| Compound | System | Theory | Remark | ⁶⁷Zn quadrupolar coupling constant C_Q [MHz] | Asymmetry parameter η of the electric field gradient tensor |
|---|---|---|---|---|---|
| amorphous InGaZnO4 with a low mass density of 4.75 g cm⁻³ | Zn atom (bonded to 4 O; 3.32 Å from the defect) at an O vacancy (charge +2; the missing O was bonded to 2 In and 2 Zn; nearest metals Zn at 1.9 Å, Zn at 2.3 Å, In at 2.3 Å, In at 3.0 Å and Zn at 3.3 Å) | r2SCAN | such values missed their lab check; a learned potential made the glass; the structure isn't a minimum in HSE06; includes a lasting rearrangement of the glass | 47.4 | 0.68 |